First-principles data

| Crystal | Theory | Remark | ΔH_298K of reaction [kJ mol⁻¹] | ΔrS(298 K, 1 bar) [J/(mol K)] |
|---|---|---|---|---|
| gas-phase reaction AlH(N(CH3)2)2 → AlH(N(CH3)2) + N(CH3)2 | PBE0-D3(BJ) | not checked against measurements | 360.1 | 189 |